AgCrP2Se6 [C2]
functional: DFT (PBE)
volume per atom: 27.1 Å3/atom